Simulation summary

| crystal | symmetry | functional | softest optical mode frequency at q = 0 (negative if unstable) [cm^-1] |
|---|---|---|---|
| IrCo6Ag5 | Cmmm, no. 65 | PBEsol | 32.34 |